Relaxed structures from a DFT study of the reaction O-AlMe2* + H2O → O-AlMe(OH)* + CH4 (co-reactant's ligand exchange; following O-H* + AlMe3 → O-AlMe2* + CH4; the grafted Al is bonded to two O and one OH of the surface) on hydroxylated monoclinic HfO2(001), with 7.6 bridging OH per nm²

They can include metastable forms, forms that only their symmetry keeps from distorting, and reference structures, such as a clean host or a free molecule. Many lattices were held, and may come from another functional. Learned potentials proposed many of the starting structures, and made any amorphous part.

A slab (1 Al, 1 C, 19 H, 32 Hf and 73 O atoms), relaxed in r2SCAN+rVV10 with the first 36 atoms held:
126
Lattice="10.179 0 0 0 10.3684 0 0 0 27.5" pbc="T T F"
H 3.292 1.962 6
H 8.381 1.962 6.001
H 3.289 7.146 6
H 8.379 7.145 6
O 3.831 1.323 6.473
O 8.92 1.324 6.473
O 3.829 6.508 6.472
O 8.919 6.507 6.472
H 0.565 0.193 6.641
H 5.654 0.192 6.641
H 0.564 5.377 6.64
H 5.653 5.374 6.643
O 4.339 3.886 6.775
O 9.429 3.885 6.775
O 4.34 9.07 6.774
O 9.429 9.07 6.774
O 1.188 0.791 7.1
O 6.277 0.791 7.099
O 1.187 5.975 7.099
O 6.276 5.973 7.1
Hf 2.993 4.966 7.691
Hf 8.083 4.966 7.691
Hf 2.994 10.15 7.691
Hf 8.083 10.15 7.691
Hf 5.069 2.406 7.925
Hf 10.158 2.406 7.924
Hf 5.069 7.59 7.924
Hf 10.158 7.59 7.924
O 1.733 3.438 8.218
O 6.823 3.437 8.218
O 1.733 8.621 8.218
O 6.823 8.621 8.218
O 3.591 1.225 9.029
O 8.681 1.225 9.029
O 3.592 6.409 9.028
O 8.681 6.409 9.028
O 4.034 3.885 9.303
O 9.122 3.887 9.304
O 4.032 9.07 9.31
O 9.125 9.073 9.313
O 0.812 1.646 9.838
O 5.904 1.641 9.822
O 0.811 6.834 9.829
O 5.905 6.828 9.823
Hf 2.465 2.773 10.196
Hf 7.552 2.77 10.191
Hf 2.458 7.963 10.202
Hf 7.553 7.955 10.195
Hf 4.696 0.218 10.648
Hf 4.694 5.404 10.647
Hf 9.785 5.402 10.646
Hf 9.796 0.214 10.664
O 1.294 4.261 10.933
O 6.38 4.255 10.935
O 6.39 9.446 10.936
O 1.303 9.449 10.958
O 3.128 1.326 11.601
O 8.221 1.331 11.602
O 3.123 6.517 11.596
O 8.22 6.513 11.589
O 3.616 3.84 11.854
O 8.703 3.844 11.857
O 3.624 9.032 11.88
O 8.709 9.023 11.88
O 5.466 0.912 12.5
O 0.359 6.084 12.518
O 5.447 6.096 12.506
O 0.353 0.891 12.555
Hf 2.052 4.944 12.802
Hf 7.138 4.96 12.797
Hf 7.136 10.127 12.805
Hf 2.074 10.138 12.851
Hf 4.269 2.378 13.257
Hf 9.357 2.408 13.251
Hf 4.267 7.582 13.266
Hf 9.387 7.576 13.268
O 0.841 3.504 13.604
O 5.928 3.531 13.627
O 0.876 8.684 13.622
O 5.961 8.67 13.594
O 2.711 1.294 14.183
O 7.78 1.276 14.182
O 2.697 6.46 14.162
O 7.816 6.451 14.151
O 3.155 3.941 14.403
O 8.239 3.946 14.413
O 3.196 9.133 14.477
O 8.271 9.118 14.455
O 5.023 1.725 15.169
O 5.015 6.862 15.202
O 10.021 1.792 15.259
O 10.1 6.937 15.251
Hf 1.655 2.747 15.516
Hf 6.732 2.781 15.483
Hf 6.712 7.944 15.508
Hf 1.695 7.953 15.535
Hf 8.863 0.208 15.735
Hf 3.732 5.371 15.763
Hf 8.832 5.414 15.771
Hf 3.782 0.242 15.936
O 0.476 4.404 16.323
O 5.566 4.378 16.323
O 5.576 9.44 16.315
O 0.453 9.601 16.278
H 1.095 10.288 16.627
O 2.195 1.214 16.671
H 1.104 5.03 16.745
O 2.401 6.449 16.706
O 7.523 6.531 16.717
O 7.41 1.223 16.762
H 6.18 4.962 16.811
O 2.949 3.766 16.944
O 7.994 3.814 16.938
O 2.861 9.006 17.037
O 7.936 9.148 17.067
H 3.538 3.128 17.365
H 8.525 3.226 17.481
H 3.384 8.338 17.489
H 8.384 8.511 17.633
Al 6.38 0.004 17.66
O 4.788 0.996 17.73
H 4.297 0.97 18.556
C 6.655 9.93 19.554
H 6.467 8.864 19.742
H 7.694 10.106 19.861
H 6.024 0.118 20.256

A slab (1 Al, 1 C, 19 H, 32 Hf and 73 O atoms), relaxed in r2SCAN+rVV10 with the first 36 atoms held:
126
Lattice="10.179 0 0 0 10.3684 0 0 0 27.5" pbc="T T F"
H 3.292 1.962 6
H 8.381 1.962 6.001
H 3.289 7.146 6
H 8.379 7.145 6
O 3.831 1.323 6.473
O 8.92 1.324 6.473
O 3.829 6.508 6.472
O 8.919 6.507 6.472
H 0.565 0.193 6.641
H 5.654 0.192 6.641
H 0.564 5.377 6.64
H 5.653 5.374 6.643
O 4.339 3.886 6.775
O 9.429 3.885 6.775
O 4.34 9.07 6.774
O 9.429 9.07 6.774
O 1.188 0.791 7.1
O 6.277 0.791 7.099
O 1.187 5.975 7.099
O 6.276 5.973 7.1
Hf 2.993 4.966 7.691
Hf 8.083 4.966 7.691
Hf 2.994 10.15 7.691
Hf 8.083 10.15 7.691
Hf 5.069 2.406 7.925
Hf 10.158 2.406 7.924
Hf 5.069 7.59 7.924
Hf 10.158 7.59 7.924
O 1.733 3.438 8.218
O 6.823 3.437 8.218
O 1.733 8.621 8.218
O 6.823 8.621 8.218
O 3.591 1.225 9.029
O 8.681 1.225 9.029
O 3.592 6.409 9.028
O 8.681 6.409 9.028
O 4.034 3.885 9.304
O 9.122 3.887 9.304
O 4.032 9.07 9.31
O 9.124 9.073 9.311
O 0.811 1.647 9.837
O 5.903 1.642 9.823
O 0.811 6.834 9.829
O 5.905 6.828 9.824
Hf 2.465 2.773 10.197
Hf 7.552 2.77 10.191
Hf 2.459 7.962 10.201
Hf 7.553 7.955 10.195
Hf 4.696 0.218 10.649
Hf 4.694 5.403 10.647
Hf 9.787 5.402 10.646
Hf 9.794 0.214 10.661
O 1.298 4.264 10.933
O 6.381 4.255 10.936
O 6.39 9.448 10.935
O 1.303 9.45 10.953
O 3.128 1.327 11.599
O 8.219 1.33 11.601
O 3.124 6.516 11.596
O 8.22 6.512 11.588
O 3.617 3.839 11.86
O 8.704 3.843 11.857
O 3.621 9.031 11.882
O 8.709 9.022 11.875
O 0.353 0.892 12.549
O 5.463 0.912 12.505
O 0.359 6.083 12.52
O 5.447 6.094 12.507
Hf 2.053 4.945 12.805
Hf 7.139 4.959 12.798
Hf 2.07 10.14 12.843
Hf 7.137 10.128 12.804
Hf 4.273 2.382 13.26
Hf 9.36 2.407 13.251
Hf 4.269 7.577 13.266
Hf 9.388 7.577 13.266
O 0.849 3.498 13.598
O 5.935 3.523 13.628
O 0.877 8.686 13.622
O 5.958 8.672 13.592
O 7.812 6.457 14.147
O 2.717 1.289 14.176
O 7.783 1.279 14.182
O 2.694 6.463 14.165
O 3.159 3.943 14.414
O 8.243 3.948 14.413
O 8.268 9.122 14.441
O 3.193 9.145 14.479
O 5.021 1.724 15.194
O 5.007 6.87 15.198
O 10.034 1.784 15.252
O 10.092 6.942 15.254
Hf 1.663 2.741 15.511
Hf 6.741 2.778 15.49
Hf 6.715 7.939 15.508
Hf 1.688 7.954 15.544
Hf 8.872 0.2 15.732
Hf 3.732 5.379 15.771
Hf 8.823 5.416 15.772
Hf 3.793 0.213 15.905
O 0.452 4.393 16.311
O 5.565 4.385 16.316
O 5.547 9.45 16.302
O 0.465 9.607 16.286
H 1.106 10.281 16.649
O 2.243 1.225 16.668
O 2.407 6.472 16.712
O 7.48 6.499 16.702
O 7.431 1.219 16.76
H 1.084 4.996 16.756
H 6.182 4.989 16.78
O 2.898 3.8 16.933
O 7.991 3.808 16.94
O 2.869 9.019 17.037
O 7.927 9.124 17.005
H 8.538 3.216 17.461
H 3.383 8.361 17.513
H 3.264 3.248 17.631
Al 6.375 10.355 17.64
H 4.706 2.202 17.673
H 8.246 8.611 17.757
C 4.854 1.256 18.203
H 3.887 0.924 18.594
H 5.422 1.555 19.098
O 6.784 9.632 19.172
H 6.289 9.865 19.957
